compound, symmetry, case, method, remark, result, measured
TiC, P6/mmm, -, LDA, -, D(E) averaged from about 0.2 eV below to about 0.2 eV above E_F 0.433 states/eV per atom, -
tetragonal Sc3Pt2Zn, P4/mmm, -, HSE06, doubtful, D(E) averaged from about 0.2 eV below to about 0.2 eV above E_F 0.375 states/eV per atom, -
monoclinic Ca2FeCo3Si2P2, C2, -, mTASK, -, D(E) averaged from about 0.2 eV below to about 0.2 eV above E_F 0.405 states/eV per atom, -
trigonal BaSrZn2SiGa, P3m1, -, r2SCAN+SOC, "doubtful: the average over energy may be far from the value at the Fermi level itself, and can even change the other way", D(E) averaged from about 0.2 eV below to about 0.2 eV above E_F 0.525 states/eV per atom, -
cubic Ti2NbIn, Fm-3m, -, LDA, -, D(E) averaged from about 0.2 eV below to about 0.2 eV above E_F 0.853 states/eV per atom; avg. Fermi velocity v_F 3.643 10⁵ m/s, -
orthorhombic Cu2In, Cmcm, -, r2SCAN+SOC, -, D(E) averaged from about 0.2 eV below to about 0.2 eV above E_F 0.266 states/eV per atom, -
hexagonal Hf2InN, P6_3/mmc, "(11-20) biaxial strain, ε_∥ = +3%, ε_⊥ = 0", PBEsol, -, "D(E) averaged from about 0.2 eV below to about 0.2 eV above E_F 0.377 states/eV per atom; E_strain 31.90 meV atom⁻¹; average in-plane normal stress (+ tensile, − compressive) 9.558 GPa", -
La2Y2Ge2O, I4/mmm, -, LDA, "doubtful: the average over energy may be far from the value at the Fermi level itself, and can even change the other way", D(E) averaged from about 0.2 eV below to about 0.2 eV above E_F 0.966 states/eV per atom, -
orthorhombic SrIrRh, Imma, -, optB88-vdW, -, D(E) averaged from about 0.2 eV below to about 0.2 eV above E_F 1.028 states/eV per atom, -
B2 CoFe, Pm-3m, -, r2SCAN+rVV10, -, D(E) averaged from about 0.2 eV below to about 0.2 eV above E_F 0.345 states/eV per atom; avg. Fermi velocity v_F 6.648 10⁵ m/s; spin polarisation in the vicinity of the Fermi level -25.54 %; maximum local spin moment 3.084 μB, ordered moment 2.9 μB (for Fe)
PtZn3, P63/mmc, -, OFR2, -, D(E) averaged from about 0.2 eV below to about 0.2 eV above E_F 0.299 states/eV per atom, -
hexagonal CrSnO2, P6_3/mmc, -, LDA, -, D(E) averaged from about 0.2 eV below to about 0.2 eV above E_F 0.168 states/eV per atom; spin polarisation in the vicinity of the Fermi level 40.66 %; maximum local spin moment 2.761 μB, -
Li3Ga, Fm-3m, -2.4% biaxial strain in the (110) plane, HSEsol, -, "D(E) averaged from about 0.2 eV below to about 0.2 eV above E_F 0.326 states/eV per atom; avg. Fermi velocity v_F 9.672 10⁵ m/s; E_strain 3.684 meV atom⁻¹; average in-plane normal stress (+ tensile, − compressive) -1.866 GPa", -
orthorhombic Al2Ir, Pmmm, at the lattice parameters of Al2Cu, r²SCAN, doubtful, D(E) averaged from about 0.2 eV below to about 0.2 eV above E_F 0.301 states/eV per atom, -
trigonal GeSi2C2Sn, P3m1, "[1-100], [11-20] shear strain component = +5.4%", MVS, -, D(E) averaged from about 0.2 eV below to about 0.2 eV above E_F 0.108 states/eV per atom, -
rhombohedral AlGeSb, R-3m, at the lattice parameters of GaGeSb, PBEsol, -, D(E) averaged from about 0.2 eV below to about 0.2 eV above E_F 0.104 states/eV per atom, -
tetragonal Zr2AuZn, P4/mmm, -, AM05, -, D(E) averaged from about 0.2 eV below to about 0.2 eV above E_F 0.969 states/eV per atom; avg. Fermi velocity v_F 3.565 10⁵ m/s, -
hexagonal Y3LiAl3Ge2, P-62m, -, HSE06, -, D(E) averaged from about 0.2 eV below to about 0.2 eV above E_F 0.323 states/eV per atom, -
B2 NiMn, Pm-3m, -, HSE06, -, D(E) averaged from about 0.2 eV below to about 0.2 eV above E_F 0.126 states/eV per atom; spin polarisation in the vicinity of the Fermi level 100 %; maximum local spin moment 4.068 μB, -
PdAl, P213, +2.25% shear strain between [110] and [001], AM05, -, D(E) averaged from about 0.2 eV below to about 0.2 eV above E_F 0.264 states/eV per atom; E_strain 1.631 meV atom⁻¹; stress in shear 1.654 GPa, -
hexagonal BaPdAs, P-6m2, -, r2SCAN+rVV10, -, D(E) averaged from about 0.2 eV below to about 0.2 eV above E_F 0.596 states/eV per atom; avg. Fermi velocity v_F 4.656 10⁵ m/s, -
orthorhombic Cu2SiSe3, Imm2, 2 GPa, PBEsol, -, D(E) averaged from about 0.2 eV below to about 0.2 eV above E_F 0.100 states/eV per atom, -
tetragonal WGe2, I4/mmm, -, BEEF-vdW, -, D(E) averaged from about 0.2 eV below to about 0.2 eV above E_F 0.305 states/eV per atom; avg. Fermi velocity v_F 4.464 10⁵ m/s, -
orthorhombic Tl2Au2Se3S, Amm2, "+2.4% [010] uniaxial strain, lateral dimensions fixed", AM05, -, D(E) averaged from about 0.2 eV below to about 0.2 eV above E_F 0.067 states/eV per atom, -
hexagonal VPtGa, P6_3/mmc, -, HSE06, not the ground state; doubtful, D(E) averaged from about 0.2 eV below to about 0.2 eV above E_F 0.638 states/eV per atom; modulus of rigidity (Hill average) 49.84 GPa; VRH-averaged elastic modulus E 137.9 GPa; C11 363.3 GPa; C12 185.6 GPa; C13 119.5 GPa, -
WTiN, P2/m, -, rVV10, -, D(E) averaged from about 0.2 eV below to about 0.2 eV above E_F 0.602 states/eV per atom, -
alpha-Ta2C, P-3m1, -, HSEsol, -, D(E) averaged from about 0.2 eV below to about 0.2 eV above E_F 0.201 states/eV per atom, -
L21 TaNi2Al, -, -, r²SCAN, -, "D(E) averaged from about 0.2 eV below to about 0.2 eV above E_F 0.551 states/eV per atom; avg. Fermi velocity v_F 3.737 10⁵ m/s; orientationally averaged unscreened plasma frequency 4.199 eV; product of resistivity and electron mean free path, averaged over directions 12.01 10⁻¹⁶ Ω m²", -
monoclinic Ti5Al2, C2/m, 6 GPa, LDA, -, D(E) averaged from about 0.2 eV below to about 0.2 eV above E_F 1.045 states/eV per atom, -
orthorhombic TiIrAl4, Cmmm, -, PBEsol, -, D(E) averaged from about 0.2 eV below to about 0.2 eV above E_F 0.702 states/eV per atom, -
tetragonal MgLa2Y, P4mm, +0.8% (001) biaxial strain, SOGGA, -, "D(E) averaged from about 0.2 eV below to about 0.2 eV above E_F 1.228 states/eV per atom; avg. Fermi velocity v_F 2.897 10⁵ m/s; E_strain 0.287 meV atom⁻¹; average in-plane normal stress (+ tensile, − compressive) 0.218 GPa", -
tetragonal V3Mo2Pd, P4/mmm, -, HSE06, -, D(E) averaged from about 0.2 eV below to about 0.2 eV above E_F 0.745 states/eV per atom, -